YRuIr (Imma); r²SCAN; Ru–Ru nearest-neighbor distance 2.58 Å; closest Ru–Ir contact distance 2.67 Å; closest Y–Ir contact distance 3.06 Å
Fe₃Si (Pm-3n); r²SCAN; formation energy -0.22 eV atom⁻¹; vs measured: Fe3Si (Fm-3m): formation enthalpy -94.1 kJ/mol (298 K)
LuFePoO₆ (P-31c); r2SCAN+U; magnetization M 0.00 Bohr magnetons per atom
ZrSnSe2S2 (Pmn21); r2SCAN+rVV10; mean Bader atomic volume of zirconium 12.8 Å^3; mean Bader atomic volume of tin 15.8 Å^3; mean Bader atomic volume of selenium 30.9 Å^3; mean Bader atomic volume of sulfur 29.7 Å^3